Simulation summary

Ge self-diffusion in bulk diamond-cubic Ge, charge 0 by DFT-r2SCAN (remark: not checked against measurements) => formation energy of the Ge vacancy 3.02 eV, formation energy of the Ge self-interstitial 3.86 eV